Compound, Space group, Method, Mean Bader effective charge QB of Rb [e], Mean Bader effective charge QB of Li [e], Mean Bader effective charge QB of Os [e], Mean Bader effective charge QB of O [e]
Os2LiRbO8, C2/m, r2SCAN, 0.91, 0.92, 2.59, -0.88